Simulation summary

GGA-PBEsol run on Pb2MgSn3Se6 [C2/m] finished: elastic Debye temperature = 226.4 K
GGA-PBEsol run on LiSrAs [P-6m2] finished: elastic Debye temperature = 309.0 K
GGA-PBEsol run on MoRu7 [Cmm2] finished: elastic Debye temperature = 562.2 K
GGA-PBEsol run on LaYO3 [Imma] finished: elastic Debye temperature = 418.0 K
HSE run on SrHfP2O8 [P-3] finished: elastic Debye temperature = 410.4 K
GGA-PBEsol run on SrAg2S2 [P-3m1] finished: elastic Debye temperature = 258.9 K
GGA-PBEsol run on NaInPbO4 [I-4] finished: elastic Debye temperature = 164.0 K
PET-OMat-S (machine-learned potential) run on NiW3B4 [Cm] finished: elastic Debye temperature = 476.0 K
GGA-PBEsol run on ordered MgS0.25Te0.75 [P3m1] finished: elastic Debye temperature = 197.4 K
GGA-PBEsol run on CaBeSbH [P3m1] finished: elastic Debye temperature = 410.7 K
GGA-PBEsol run on NaIn2GaCl4 [P2/m] finished: elastic Debye temperature = 163.8 K
GGA-PBEsol run on Pd2AuCu2 [C2/m] finished: elastic Debye temperature = 266.5 K
PET-MAD-S 1.6 (machine-learned potential) run on Ag2ZnSiSTe3 [Cm] finished: elastic Debye temperature = 196.9 K
GGA-PBEsol run on Pb2CaSnTe4 [P2/m] finished: elastic Debye temperature = 197.3 K
PET-OMAD-S (machine-learned potential) run on InGa3Al2As6 [Pmm2] finished: elastic Debye temperature = 303.1 K
GGA-PBEsol run on Mg2Cd3ZnS6 [P-4m2] finished: elastic Debye temperature = 265.0 K
GGA-PBEsol run on In5N2P2As [Imm2] finished: elastic Debye temperature = 285.9 K
PET-MAD-S 1.6 (machine-learned potential) run on NaLiZnGeSe4 [Pc] finished: elastic Debye temperature = 195.6 K
GGA-PBEsol run on Zn6SSe2Te3 [Pm] finished: elastic Debye temperature = 253.6 K
EAM (force field) run on Zr8FeNi3 [P422] finished: elastic Debye temperature = 283.4 K
vdW-DF2 run on Cs2TiCl4Br2 [C2/m] finished: elastic Debye temperature = 149.7 K
GGA-PBEsol run on Zn2TiSe2S2 [Fmm2] finished: elastic Debye temperature = 242.3 K, hole mass (harmonic mean over directions) = 0.693 m_e
GGA-PBEsol run on MgHfF6 [C2/m] finished: elastic Debye temperature = 392.3 K
GGA-PBEsol run on MgScAgNi [F-43m] finished: elastic Debye temperature = 314.1 K